Computed values

With DFT-LDA, we obtain for Ni3PdIn4 in Im-3m a density of states within about 0.4 eV of the Fermi level of 0.433 states/eV per atom and an energy of mixing from PdIn and NiIn in the Pm-3m structure of 25.06 meV/atom.